| formula | symmetry | system | functional | remark | result |
|---|---|---|---|---|---|
| Zr in place of one Cu atom 1.8 Å below the Cu(100) surface | - | - | RPBE on rescaled rev-vdW-DF2 geometries | the same calculation in rev-vdW-DF2 missed its lab check on pure metals | E_sub (Zr replacing Cu, solid Zr and Cu as references) 0.17 eV; ΔE_seg (this site minus the equivalent site at 5.4 Å depth) -0.12 eV |
| α-cristobalite SiO₂(101) slab bearing 4.9 single silanols (≡Si-OH) per square nanometer of surface | - | band of the O-H stretch of weakly hydrogen-bonded OH bonded to Si (4 modes per cell) at the reacting site after the step O-H* + MoOCl4 → O-MoOCl3* + HCl, lateral cell size 1.6 nm² | PBEsol | not checked against measurements; the product may have lower forms; rough, from few k-points | absolute IR intensity A per cell (E ∥ surface, both directions summed) 1200 km/mol |
| hydroxyl-terminated α-Al₂O₃(0001) at a bridging OH coverage of 15.3 nm⁻² | - | O atom (in CH3AlClO3; bonded to H and O; accepting an H bond from O, donating an H bond to Cl) of the adsorbed product of the step O-AlMeCl* + O3 → O-AlCl(CH2-OOOH)* (earlier: AlMe2Cl monomer binds at O-H and loses Me as CH4), adsorbate coverage of 0.73 per nm² | HSE06 ΔSCF on r2SCAN+rVV10 geometries | not checked against measurements; the product may have lower forms; less sure, as electrons probably drifted into a level that the hole pulls down | O 1s binding energy minus that of O bonded to O in gaseous O₃ -4.41 eV |
| zinc blende InP | F4̄3m, no. 216 | antimony dopant on an indium site (SbIn), total spin moment of 0 μB in the +2 charge state and 1 μB in the +1 charge state | HISS + one-dimensional multiphonon theory with HSE06 coupling | from an extrapolated curve; such values missed their lab check badly, and real capture can be far faster | direct NMP electron capture cross section, 300 K, charge state +2 7.1e-14 cm² |
| the reaction CuCl* → Cu* + Cl* on Al-terminated θ-CuAl2(001) precovered with 6.2 C2H5 per nm² | - | 1.46 nm² cell | r2SCAN+rVV10//rev-vdW-DF2 | the same calculation in rev-vdW-DF2 missed its lab check on clean surfaces' barriers; the surface itself rearranges; the layer has a lower arrangement that the search missed | activation energy from the adsorbed reactant 0.54 eV |
| reactant complex of the gas-phase abstraction Cu(P(CH3)3)(acac) + CH3 → Cu(P(CH2)(CH3)2)(acac) + CH4 | - | doublet; acac: acetylacetonate | ωB97X-D3(BJ) | - | C–H distance (bond broken in the reaction) 1.10 Å; Mayer bond index of the C-H bond that the reaction cleaves 0.93; C-H bond distance (bond that forms during the reaction) 2.96 Å; Mayer bond order of the new C–H bond made by the reaction 0.00 |
| diamond-cubic Ge | Fd-3m | Bi on Ge's site next to C on Ge's site, net spin 1 μB at charge 0 and 0 μB at charge -1 | DD-r2SCAN | from an extrapolated curve; such values missed their lab check | energy released on relaxing charge state -1 from the equilibrium geometry of charge state 0 to its own 0.08 eV; electron–phonon coupling strength (Huang–Rhys factor) in charge state -1, from the geometry of charge state 0 5.2 |
| product complex for the gas-phase ligand-exchange reaction WBr₅ + Al(CH₃)₃ → W(CH₃)Br₄ + Al(CH₃)₂Br | - | in the doublet electronic state | ωB97X-D3(BJ) | - | Al-Br bond distance (bond that forms during the reaction) 2.44 Å; Mayer bond order of the new Al–Br bond made by the reaction 0.61 |
| cobalt interstitial in amorphous MgSiO₃ | - | charge +2, Fermi level at the gap centre, ⟨lowest-energy site⟩ averaged over the simulation cells | r2SCAN | not checked against measurements; a learned potential made the glass; the glass settled further in some cells | incorporation energy with respect to bulk Co 1.62 eV; solution energy relative to a free Co atom -3.00 eV |
| Al(100) + 12.6 N/nm² (adsorbed on the bare surface) | - | removal of one surface atom as Al(g), lateral cell area of 1.27 nm² | rev-vdW-DF2//r2SCAN+rVV10 | not checked against measurements; a rebuilt layer, which a real surface needn't reach; an upper bound | lowest-energy removal cost among the sites examined, any ligands taken off the surface 3.35 eV |
| splitting of chemisorbed CH₂NH₂ into adsorbed CHNH₂ and a hydrogen adatom on Al-terminated Ni₂Al₃(101̄1) | - | - | harmonic transition-state theory on optB88-vdW//rev-vdW-DF2 | the same calculation in rev-vdW-DF2 missed its lab check on barriers | log10(k1/s⁻¹), forward step, T = 200 °C -1.5; log10(k1/s⁻¹), forward step, T = 300 °C 1.3; log10(k1/s⁻¹), forward step, T = 400 °C 3.2; log10 of the site-normalized backward rate constant in s⁻¹ at unit coverages, 300 °C 2.9 |
| amorphous In-Ga mixed oxide with a molar In-to-Ga ratio of 1:1 | - | O atom (bonded to 2 In and 1 Ga; 2.53 Å from the defect) at interstitial H (charge -1; as H on metal; nearest metals Ga at 1.8 Å, In at 2.1 Å, In at 2.3 Å, In at 3.0 Å and Ga at 3.3 Å) | HSE06 on r2SCAN geometries | such values missed their lab check; a learned potential made the glass; usually not the lowest form at this charge | C_Q(¹⁷O) 6.02 MHz |
| amorphous 1:3:2 indium-gallium-zinc oxide | - | O atom (neighbours Ga at 1.88 Å (which has 4 O), Ga at 1.90 Å (3 O), Ga at 1.91 Å (4 O); 1.79 Å from the defect) at an O vacancy (charge +1; the missing O was bonded to 3 Ga; nearest metals Ga at 2.1 Å, Ga at 2.5 Å, Ga at 2.6 Å, Zn at 2.7 Å and Ga at 3.5 Å) | r2SCAN | a learned potential made the glass; this form is never the stable one in HSE06 | s-orbital spin population in the atom's PAW sphere 0.009 electrons; α minus β p-electron population in the atom's PAW sphere 0.058 electrons |
| MgZnO₂ (Pmc21) with 6.25% of the Zn sites occupied by Al (1.3×10²¹ cm⁻³) | - | periodically doped ordered alloy, neutral impurities, r2SCAN cell parameters from before doping, excluding SOC | TASK on r2SCAN geometries | the same calculation in HSE06 missed its lab check | ΔEBM (pristine host, rigid-band model, equal electron density) 1.032 eV; rigid-band electron optical effective mass of the undoped host at equal carrier density 0.515 m_0; unscreened free-carrier plasma energy from rigid filling of the undoped host's conduction bands to the same electron concentration 1.88 eV |
| cubic RuSi | Pm3̄m, no. 221 | vacancy-mediated sodium diffusion, substitutional on the Si site, paired with V_Si | r2SCAN | - | Bader charge on Na in the most stable configuration 0.75 e; local magnetic moment on Na in the most stable configuration 0 μB; relaxation volume in the lowest-energy state -3.4 Å^3; minimum Na-Ru distance in the ground state 2.62 Å; minimum Na-Si distance in the ground state 2.85 Å |
| Al₀.₆₇Sc₀.₃₃N in the NaCl (B1) structure containing 2.08% magnesium and 2.08% silicon on the metal sites | - | σ = 0, single SQS configuration, Al₃₀Sc₁₆SiMgN₄₈ | r2SCAN | not checked against measurements | unit-cell edge length a 4.220 Å |
| gas-phase dissociation SbCl2(OtBu) → SbCl2 + OtBu | - | - | r2SCAN-D4//ωB97X-D3(BJ) | not checked against measurements | dissociation energy at 0 K 2.94 eV |
| amorphous 2:3:1 indium-gallium-zinc oxide | - | Ga atom (neighbours O at 1.84, 1.88 and 1.88 Å; H at 1.54 Å; nearest metal Ga at 2.96 Å; 1.54 Å from the defect) at an O vacancy holding one H (charge -1; as H on metal; the missing O was bonded to 1 In and 2 Ga; nearest metals Ga at 1.7 Å, In at 1.8 Å, Ga at 2.1 Å, Ga at 3.0 Å and Ga at 3.5 Å) | r2SCAN | not checked against measurements; a learned potential made the glass; the structure isn't a minimum in HSE06; metals trap two of the electrons, and in HSE06 such forms are almost never as stable as charge +1; includes a lasting rearrangement of the glass; without the cell's charged background, about 0.2 eV higher per unit of positive charge; with the core hole its sign may differ | initial-state Ga 1s core-level binding energy shift relative to the Ga average in the defect-free film 0.36 eV; initial-state Ga 1s core-level binding energy shift relative to the same atom in the defect-free structure 0.10 eV |
| oxidation of SiH₃-H at its Si-H bond by HF-containing aqueous H₂O₂ | - | one-step oxidation mechanism, with 3 additional explicit waters, etchant as a preformed complex at 1 M | r2SCAN-D4/SMD//B3LYP-D4 | this method missed its lab check | Δ‡G at 25 °C (greatest increase from the reactants or any preceding local minimum) 98.9 kJ/mol; log10(k_Eyring/s⁻¹) per bond at 25 °C with 1 mol/L pre-associated etchant -4.5 |
| the gas-phase dissociative ionization e⁻ + TaF5(OH2) → TaF4(OH2)⁺ + F + 2 e⁻ | - | - | CCSD(T)//ωB97X-D3(BJ) | not checked against measurements | 0 K thermochemical threshold energy 12.90 eV |
| amorphous In-Zn oxide (In:Zn = 1:5) | - | O atom (bonded to 1 In and 3 Zn; 3.83 Å from the defect) at an O vacancy (charge 0; the missing O was bonded to 2 In and 2 Zn; nearest metals In at 1.5 Å, Zn at 2.0 Å, In at 2.5 Å, Zn at 2.5 Å and Zn at 3.3 Å) | r2SCAN | not checked against measurements; a learned potential made the glass; includes a lasting rearrangement of the glass; with the core hole its sign may differ | initial-state O 1s core-level binding energy shift relative to the O average in the defect-free film 0.10 eV; initial-state O 1s core-level binding energy shift relative to the same atom in the defect-free structure -0.26 eV |
| gas-phase abstraction Ru(chd)(CO)3 + Br → Ru(cyclo[CH2CHCHCHCHCH])(CO)3 + HBr | - | chd: 1,3-cyclohexadiene | PW6B95-D3(BJ)//ωB97X-D3(BJ) | the same calculation in ωB97M-V missed its lab check on activation energies; the saddle lies below the separated products | ΔH‡ (298 K, doublet path, vs. separated reactants) -23.4 kJ/mol |
| MgZnSe2 | P-4m2 | interstitial Si, an ordered alloy | DD-RSH-CAM | the guest may have taken a host atom's site | nearest-neighbour distance dNN of Si (neighbour: Se), charge +4 2.27 Å |
| non-crystalline Ta₂O₅ carrying 4.7 OH per nm² of surface | - | C atom (in C3H9Si; bonded to 3 H and Si; one of 3 alike) of reacted SiMe3Cl (split into C3H9Si (on O) and Cl (with no bond to the surface)), adsorbate coverage of 0.79 per nm² | HSE06 ΔSCF on r2SCAN+rVV10 geometries | not checked against measurements; one small patch, and a learned potential made the glass; the surface is metastable, as it has a lower form; other products may be lower | shift of the carbon 1s binding energy from that of carbon bonded to 3 H and one Si in trimethylsilyl chloride vapour -1.93 eV |